{"compound": "MoIr3", "space_group": "P-6m2", "method": "DFT-r2SCAN", "resistivity times mean free path, ρλ (in the basal plane) [10⁻¹⁶ Ω m²]": 6.025, "resistivity times mean free path, ρλ (along c) [10⁻¹⁶ Ω m²]": 8.692}
{"compound": "beta-Sn", "system": "+3% biaxial strain in the (001) plane", "method": "SevenNet-0 (machine-learned potential)", "energy relative to the unstrained cell [meV/atom]": 9.795, "mean in-plane stress, positive in tension [GPa]": 1.710}
{"compound": "GaBP2", "space_group": "R3m", "system": "+3% uniaxial strain along [11-20]", "method": "PET-MAD-S 1.6 (machine-learned potential)", "volume [Å³ per atom]": 16.0}
{"compound": "MgHgS2", "space_group": "P-4m2", "system": "-1% biaxial strain in the (001) plane", "method": "DFT-r2SCAN", "calculated band gap [eV]": 1.63}
{"compound": "W2CSi", "space_group": "P-6m2", "method": "DFT-r2SCAN", "elastic Debye temperature [K]": 512.0}
{"compound": "cubic BAs", "space_group": "F-43m", "system": "+1.6% biaxial strain in the (111) plane, other dimensions held", "method": "DFT-PBEsol", "hole mass (harmonic mean over directions) [m_e]": 0.230, "energy relative to the unstrained cell [meV/atom]": 7.839, "mean in-plane stress, positive in tension [GPa]": 5.641}
{"compound": "C15 HfW2", "space_group": "Fd-3m", "method": "DFT-r2SCAN", "density of states within about 0.2 eV of the Fermi level [states/eV per atom]": 0.366}
{"compound": "Na", "space_group": "Im-3m", "method": "DFT-PBEsol", "density of states within about 0.2 eV of the Fermi level [states/eV per atom]": 0.458, "mean Fermi velocity [10⁵ m/s]": 10.71, "shear modulus (Hill average) [GPa]": 2.73, "Young's modulus (Hill average) [GPa]": 7.32, "elastic constant C11 [GPa]": 8.64, "elastic constant C12 [GPa]": 7.29, "measured": "shear modulus 2.53 GPa (bcc, 298 K), Young's modulus 6.8 GPa (bcc), C11 7.32 GPa (single crystal, 298 K), C12 6.1 GPa (bcc, single crystal, 298 K)"}